Calculated properties

According to DFT-r2SCAN, a Zn atom (bonded to 5 O at 1.92 to 2.13 Å) in non-crystalline InGaZnO4 formed by cooling at 270 kelvin per picosecond (pristine structure from quench run 3) (remark: such values missed their lab check; a learned potential made the glass) has a ⁶⁷Zn NQCC (C_Q) of -24.2 MHz and a quadrupole asymmetry parameter η of 0.36.